SrMgAg2In2 (space group P-3m1) (+1% biaxial strain in the (0001) plane) was studied in BLYP, where its electronic density of states near the Fermi level (within about 0.2 eV) equals 0.436 states/eV per atom.

Within r2SCAN, ordered Zn0.5Cd0.5Bi4 (space group P-1) (remark: doubtful) is found to have an electronic density of states near the Fermi level (within about 0.2 eV) of 0.312 states/eV per atom.

AgZnIn2 (space group R-3m) (+2.4% biaxial strain in the (0001) plane) was studied in TM (remark: doubtful), where its average band velocity magnitude at EF equals 9.453 10⁵ m/s.

cubic Cu3N ([001]–[110] shear strain: +3.6%) was studied in SevenNet-0 (machine-learned potential), where its total energy per atom referenced to zero strain equals 1.033 meV per atom and its shear component of the stress tensor equals 0.663 GPa.

Within SevenNet-l3i5 (machine-learned potential), ordered In0.625Ga0.375As (space group Pm) is found to have a bulk elastic modulus of 51 GPa.

Within MACE-MPA-0 (machine-learned potential), CuNpOSb (space group P4/nmm) is found to have a lowest zone-center optical phonon frequency (negative if imaginary) of 58.12 cm⁻¹.

Within rMS-RPBEl, NbVReMoB4 (space group Amm2) (+0.5% biaxial strain in the (100) plane) is found to have an electronic density of states near the Fermi level (within about 0.4 eV) of 0.428 states/eV per atom.

Be3MgSe4 (space group P-43m) (+3% biaxial strain in (001), no Poisson relaxation) was studied in TASK, where its theoretical smallest direct gap equals 4.153 eV.

Within HSE06, Ba4TiRuO8 (space group Cmmm) (-0.5% uniaxial strain along [010]) is found to have a theoretical band-gap energy of 1.73 eV.

CSe2 (space group Pnma) (P = 8 GPa) was studied in HSE06+D3, where its theoretical band-gap energy equals 1.43 eV.

Within SOGGA, CHfNbSi (space group P-3m1) is found to have a formation energy of -0.79 eV per atom.

Within RS-DDH, F2O6ScSe2Y (space group Pm) ((010)-plane biaxial strain: +1.6%) is found to have a theoretical smallest direct gap of 6.605 eV.